Simulation summary

amorphous InGaZnO4 quenched at 270 K/ps, O atom (of a hydroxyl; neighbours Ga at 1.89 Å (which has 4 O), Zn at 2.00 Å (4 O), In at 2.48 Å (6 O); H at 1.017 Å; 1.02 Å from the defect) at interstitial H (charge +1; as a hydroxyl; nearest metals Zn at 2.4 Å, In at 2.6 Å, Ga at 2.6 Å, In at 2.8 Å and In at 2.9 Å) / LAK ΔSCF on r2SCAN geometries (remark: a learned potential made the glass; without the cell's charged background, about 0.2 eV higher per unit of positive charge) / O 1s core-level binding energy shift relative to the O average in the defect-free film 1.46 eV